When antipolar orthorhombic (Pbca) HfO2 doped with 6.25 cat.% Nd, charge-compensated by oxygen vacancies on 1.56% of the O sites (film constrained in plane to the (111) net of the polar phase, biaxially strained by -2%, own lowest-energy orientation, alloy modeled by one Hf30Nd2O63 SQS) is calculated with HSE06 on r2SCAN+rVV10 geometries (remark: not checked against measurements; 4f levels left out), the calculated energy gap (counting any defect levels) is 4.91 eV. We ran r2SCAN+rVV10 on AlN with 6.25% cation-site Si doping compensated by 2.08% cation-site vacancies in the layered-hexagonal (h-BN-type) phase, layers held planar (in-plane lattice fixed to that of wurtzite (0001) at +2% biaxial strain, one Al44Si3N48 special quasirandom structure) (remark: the same calculation in HSE06 missed its lab check) and found that its calculated energy gap (counting any defect levels) is 3.86 eV. When zinc blende ZnO with Al on 4.17% of the cation sites and compensating vacancies on 2.08% of the cation sites (stress-free, one quasi-random Zn45Al2O48 cell) is calculated with r2SCAN+rVV10 (remark: the same calculation in HSE06 missed its lab check), the calculated energy gap (counting any defect levels) is 1.05 eV. When wurtzite AlN with As on 4.17% of the anion sites (stress-free, Al48N46As2 cell) is calculated with HSE06 on r2SCAN+rVV10 geometries (remark: this method missed its lab check), the calculated energy gap (counting any defect levels) is 4.38 eV. We ran HSE06 on r2SCAN+rVV10 geometries on P-doped layered hexagonal Al0.75Sc0.25N, held flat, with P on 4.17% of anion sites (fully relaxed, single Al36Sc12P2N46 SQS) (remark: this method missed its lab check) and found that its calculated energy gap (counting any defect levels) is 2.51 eV. We ran HSE06 on r2SCAN+rVV10 geometries on o-ZrO2 (Pca2₁, polar) with 3.12% of O sites vacant and uncompensated ((111) film, biaxial strain of -2%, Zr32O62 cell, uniform switching where the spacer layers take over the polar role and vice versa) and found that its calculated energy gap (at the transition state) is 2.08 eV. When wurtzite AlN co-doped with In (4.17% of cation sites) and Y (4.17% of cation sites) (zero pressure, single Al44In2Y2N48 SQS realization, uniform (no nucleation or domain walls) switching through the layered hexagonal structure) is calculated with HSE06 on r2SCAN+rVV10 geometries, the calculated energy gap (at the transition state) is 3.99 eV. When Ge/Sn co-doped tetragonal ZrO2 (P42/nmc) with 6.25% Ge and 6.25% Sn on the cation sites (fully relaxed, single Zr28Ge2Sn2O64 SQS) is calculated with PBEsol (remark: not checked against measurements), the calculated energy gap (counting any defect levels) is 3.44 eV. When polar orthorhombic (Pca21) ZrO2 with Be on 3.12% of the cation sites and compensating vacancies on 1.56% of the O sites (clamped to the polar phase's (001) plane at -2% biaxial strain, in its own lowest orientation, one quasi-random Zr31BeO63 cell) is calculated with HSE06 on r2SCAN+rVV10 geometries (remark: not checked against measurements), the calculated energy gap (counting any defect levels) is 5.04 eV. When wurtzite Al0.67Sc0.33N co-doped with Zn (8.33% of cation sites) and Hf (8.33% of cation sites) (zero pressure, single Al24Sc16Hf4Zn4N48 SQS realization, uniform (no nucleation or domain walls) switching through the layered hexagonal structure) is calculated with HSE06 on r2SCAN+rVV10 geometries, the calculated energy gap (at the transition state) is 2.26 eV. When Ba/Nb co-doped tetragonal Hf0.5Zr0.5O2 (P42/nmc) with 6.25% Ba and 12.5% Nb on the cation sites (fully relaxed, single Hf13Zr13Nb4Ba2O64 SQS) is calculated with HSE06 (remark: not checked against measurements; the tetragonal cell is distorted, and is tetragonal only on average), the calculated energy gap (counting any defect levels) is 4.74 eV. We ran HSE06 on r2SCAN+rVV10 geometries on wurtzite ZnO with Na on 8.33% of the cation sites and Ga on 8.33% of the cation sites (stress-free, one quasi-random Zn40Na4Ga4O48 cell, lowest unconstrained path found for polarization reversal in 48 formula units) and found that its calculated energy gap (at the transition state) is 2.34 eV. We ran HSE06 on r2SCAN+rVV10 geometries on perovskite BaTiO3:Na,Ta (1 Na_Ba + 1 Ta_Ti per 8 f.u.) (Cm (No. 8), one SQS, σij = 0) (remark: not checked against measurements) and found that its calculated energy gap is 3.74 eV. We ran r2SCAN+rVV10 on R3c-LiTaO3, 180° wall on (11-20) (180° Y wall under +3% basal-plane biaxial strain) (remark: not checked against measurements) and found that its calculated energy gap (of a single domain, on the supercell's k-mesh) is 4.28 eV, its calculated energy gap (with the walls, on the supercell's k-mesh) is 3.98 eV, its valence band edge relative to the single-domain value is 0.04 eV and its conduction band edge energy referenced to the single-domain conduction band edge is -0.26 eV. When Pca21 Hf0.5Zr0.5O2 with Se replacing 3.12% of the anions (fully relaxed, single Hf16Zr16O62Se2 SQS) is calculated with r2SCAN+rVV10 (remark: not checked against measurements), the calculated energy gap (counting any defect levels) is 2.55 eV. When SrZrO3 perovskite (1 Zn_Zr + 1 O vacancy per 8 f.u.) (most stable of the configurations tested, unstressed, P1 space group) is calculated with HSE06 on r2SCAN+rVV10 geometries (remark: not checked against measurements), the calculated energy gap is 3.84 eV. We ran LDA on the polar Pca2₁ phase of Hf0.5Zr0.5O2 with 3.12 cat.% Be and compensating vacancies on 1.56% of O sites (film constrained in plane to the (001) net of the polar phase, biaxially strained by 0%, own lowest-energy orientation, alloy modeled by one Zr16Hf15BeO63 SQS) (remark: not checked against measurements) and found that its calculated energy gap (counting any defect levels) is 3.80 eV. We ran HSE06 on r2SCAN+rVV10 geometries on Ca/Ta co-substituted Pca2₁ ZrO2 (Ca on 6.25% of cation sites, Ta on 12.5% of cation sites) (cell relaxed to zero stress, single Zr26Ta4Ca2O64 SQS, all units switched together via the tetragonal structure) and found that its calculated energy gap (at the transition state) is 5.39 eV. When non-polar orthorhombic (Pbcn) HfO2 with Mg on 3.12% of the cation sites and Ta on 6.25% of the cation sites (stress-free, one quasi-random Hf29Ta2MgO64 cell) is calculated with HSE06 on r2SCAN+rVV10 geometries (remark: not checked against measurements), the calculated energy gap (counting any defect levels) is 5.81 eV. When the polar Pca2₁ phase of Hf0.5Zr0.5O2 with 3.12 cat.% Sr and compensating vacancies on 1.56% of O sites ((111) film, equibiaxial strain 0%, one SQS realization (Zr16Hf15SrO63), lowest unconstrained path found for polarization switching in 32 f.u.) is calculated with HSE06 on r2SCAN+rVV10 geometries, the calculated energy gap (at the transition state) is 5.68 eV. We ran DD-PBE0 on r2SCAN+rVV10 geometries on the 8-formula-unit perovskite SrZrO3 cell containing 1 Ga and 1 Ta in place of Zr atoms (lowest-energy arrangement identified, zero stress, space group P-1) (remark: not checked against measurements) and found that its calculated energy gap is 5.30 eV. We ran HSE06 on r2SCAN+rVV10 geometries on perovskite GdScO3 ((111) film at -2% biaxial strain, space group P21/c) (remark: not checked against measurements; 4f levels left out) and found that its calculated energy gap is 6.18 eV. When rock salt Al0.75Sc0.25N with Zn on 4.17% of the cation sites and Hf on 4.17% of the cation sites (stress-free, one quasi-random Al32Sc12Hf2Zn2N48 cell) is calculated with PBEsol (remark: the same calculation in HSE06 missed its lab check), the calculated energy gap (counting any defect levels) is 1.41 eV. We ran HSE06 on r2SCAN+rVV10 geometries on wurtzite AlN co-doped with Ca (16.7% of cation sites) and Hf (16.7% of cation sites) ((0001)-oriented film at 0% epitaxial strain, biaxial, one Al32Ca8Hf8N48 special quasirandom structure, uniform switching through the hexagonal layered (h-BN-type) phase) and found that its calculated energy gap (at the transition state) is 1.92 eV.